gaseous RhOBr2⁻, triplet, anion of: dibromooxorhodium by ωB97X-D3(BJ) -> ZPE 0.105 eV
gaseous CN, name: cyano radical by ωB97X-D3(BJ) -> ZPE 0.136 eV, harmonic frequency 2189 cm-1
gaseous CF3NO, name: trifluoronitrosomethane by ωB97X-D3(BJ) -> ZPE 0.583 eV, ω_min (harmonic) 80 cm-1, largest harmonic wavenumber 1774 cm-1
gaseous Ag(PMe3)⁺, singlet, cation of: (trimethylphosphine)silver by ωB97X-D3(BJ) -> ZPE 3.145 eV
gaseous Ti(NMe2)4, name: tetrakis(dimethylamido)titanium (TDMAT) by ωB97X-D3(BJ) -> ZPE 8.939 eV
gaseous CH3CHF2⁺, doublet, cation of: 1,1-difluoroethane by ωB97X-D3(BJ) -> ZPE 1.555 eV, ω_min (harmonic) 185 cm-1, largest harmonic wavenumber 3253 cm-1
gaseous CH2FO⁺, singlet, rearranged, cation of: fluoromethoxy radical by ωB97X-D3(BJ) -> ZPE 0.927 eV, ω_min (harmonic) 625 cm-1, largest harmonic wavenumber 3593 cm-1
gaseous CuCp⁺, doublet, cation of: (cyclopentadienyl)copper by ωB97X-D3(BJ) -> ZPE 2.190 eV
gaseous Zr(NCO)4⁻, doublet, anion of: tetrakis(isocyanato)zirconium by ωB97X-D3(BJ) -> ZPE 1.399 eV
gaseous Ga(OEt)2⁻, singlet, anion of: diethoxogallium by ωB97X-D3(BJ) -> ZPE 3.773 eV
gaseous CF3CH2CHF2⁻, doublet, rearranged, anion of: 1,1,1,3,3-pentafluoropropane by ωB97X-D3(BJ) (remark: the ion is at best metastable) -> ZPE 1.563 eV
gaseous GaMe2(CH2Ph)⁺, doublet, cation of: (benzyl)dimethylgallium by ωB97X-D3(BJ) -> ZPE 5.188 eV
gaseous ScOCl⁻, doublet, anion of: chlorooxoscandium by ωB97X-D3(BJ) -> ZPE 0.089 eV
gaseous SeH(CF3)⁺, doublet, cation of: hydrido(trifluoromethyl)selenium by ωB97X-D3(BJ) -> ZPE 0.594 eV, ω_min (harmonic) 145 cm-1, largest harmonic wavenumber 2430 cm-1
gaseous AlCl2(OPh)⁻, doublet, anion of: dichloro(phenoxo)aluminium by ωB97X-D3(BJ) -> ZPE 2.664 eV
gaseous GeMe(OH), name: hydroxo(methyl)germanium by ωB97X-D3(BJ) -> ZPE 1.346 eV, ω_min (harmonic) 43 cm-1, largest harmonic wavenumber 3886 cm-1
gaseous Ir(iPr-amd)(CO)⁺, doublet, cation of: carbonyl(N,N'-diisopropylacetamidinato)iridium by ωB97X-D3(BJ) -> ZPE 6.949 eV
gaseous Ga(CH2Ph)Cl2⁻, doublet, anion of: (benzyl)dichlorogallium by ωB97X-D3(BJ) -> ZPE 3.276 eV
gaseous IrHF⁻, triplet, anion of: fluorohydridoiridium by ωB97X-D3(BJ) -> ZPE 0.207 eV
gaseous LaCl2(NMe2)⁻, doublet, anion of: dichloro(dimethylamido)lanthanum by ωB97X-D3(BJ) -> ZPE 2.232 eV
gaseous LaCl3(PH3)⁻, doublet, anion of: trichloro(phosphine)lanthanum by ωB97X-D3(BJ) -> ZPE 0.787 eV, ω_min (harmonic) 21 cm-1, largest harmonic wavenumber 2485 cm-1
gaseous Ta(NEt2)⁻, quartet, anion of: (diethylamido)tantalum by ωB97X-D3(BJ) -> ZPE 3.745 eV
gaseous SiH(vinyl)⁺, doublet, cation of: hydrido(vinyl)silicon by ωB97X-D3(BJ) -> ZPE 1.347 eV, ω_min (harmonic) 219 cm-1, largest harmonic wavenumber 3254 cm-1
gaseous Rh(O)H, name: hydridooxorhodium by ωB97X-D3(BJ) -> ZPE 0.219 eV
gaseous LaCl2(SH)⁻, doublet, anion of: dichloro(sulfanyl)lanthanum by ωB97X-D3(BJ) -> ZPE 0.262 eV, ω_min (harmonic) 38 cm-1, largest harmonic wavenumber 2715 cm-1
gaseous HfH3Cl⁻, doublet, anion of: chlorotrihydridohafnium by ωB97X-D3(BJ) -> ZPE 0.422 eV, ω_min (harmonic) 240 cm-1, largest harmonic wavenumber 1562 cm-1
gaseous Cr(CO)5⁻, doublet, anion of: pentacarbonylchromium by ωB97X-D3(BJ) -> ZPE 1.135 eV
gaseous GeF4(thf)⁻, doublet, in loosely held pieces, anion of: tetrafluoro(tetrahydrofuran)germanium by ωB97X-D3(BJ) -> ZPE 3.451 eV
gaseous Sb(vinyl)Cl2⁻, doublet, anion of: dichloro(vinyl)antimony by ωB97X-D3(BJ) -> ZPE 1.186 eV, ω_min (harmonic) 46 cm-1, largest harmonic wavenumber 3223 cm-1
gaseous InMe3(OMe2)⁺, doublet, cation of: (dimethyl ether)trimethylindium by ωB97X-D3(BJ) -> ZPE 5.104 eV
gaseous SiH2(PH3)⁺, doublet, cation of: dihydrido(phosphine)silicon by ωB97X-D3(BJ) -> ZPE 1.184 eV, ω_min (harmonic) 151 cm-1, largest harmonic wavenumber 2570 cm-1
gaseous Pt(CO)2(NH3), name: amminedicarbonylplatinum by ωB97X-D3(BJ) -> ZPE 1.469 eV